Calculated properties

rhombohedral Pd2Se3 [R-3m], at 3 GPa | rVV10 | mean atomic volume: 20 Å^3/atom
rhombohedral CdGaSbSe [R3m] | r2SCAN | formation energy: -0.5 eV/atom
rhombohedral ZnNiO2 [R3m], spins up-up-down-down | LDA | net magnetic moment μ: 0.0 μB/atom
Ni2Te [P63/mmc] | LDA | density of electronic states g(E) within roughly 0.2 eV on either side of the Fermi level: 0.808 states/eV per atom
orthorhombic Hf5ZrZn2O2 [Amm2], at 16 GPa | HSE06 | calculated electronic band gap: 0.0 eV
Be3Hg5S7Se [P3m1] | PET-OMat-S (machine-learned potential) | formation energy: -0.3 eV/atom
orthorhombic Cu5CoPd3Pt [Pmm2] | HSE06 | net magnetic moment μ: 0.2 μB/atom
tetragonal V5MoRu4 [P4/mmm] | MACE-MPA-0 (machine-learned potential) | bulk modulus K: 237 GPa
hexagonal PrNi5 [P6/mmm], +0.8% biaxial strain in the (0001) plane | PBEsol+DMFT | largest screened d-shell local moment in the paramagnetic phase: 0.172 Bohr magnetons | instantaneous d-shell moment (maximum over sites): 1.030 Bohr magnetons | QP mass enhancement: 1.752
Y2PdZnO6 [R-3] | SCAN+rVV10 | formation energy: -2.5 eV/atom
hexagonal Ti2ScN [P6_3/mmc] | r2SCAN (remark: doubtful: it includes the strain energy of another functional's geometry) | formation energy: -1.0 eV/atom
Ta5Sb [Cmmm], at 0.5 GPa | r2SCAN | lattice parameter a: 4.588 Å | b-axis length: 13.61 Å | c-axis lattice parameter: 3.537 Å | crystal density: 15.43 g/cm³ | mean nearest-neighbour (NN) spacing: 2.856 Å | mean Ta-site bond distance (CN = 12): 3.000 Å